Calculated properties

At the hybrid DFT (HSE06) level, a V_O–Cl complex near the a-Al2O3/bixbyite In2O3(001) interface (7.3 Å inside the bixbyite In2O3 layer, measured from interface 1) (remark: one site in one model; shallow levels aren't counted) shows a stable charge across the gap of bixbyite In2O3 of 1 e.